Simulation summary

compound & system & theory & shortest Br_ads–Rh_surf bond distance [Å] \\
\hline
adsorbed Br atom on the bare (111) surface of rhodium & coverage 1.01 per nm² & RPBE & 2.58 \\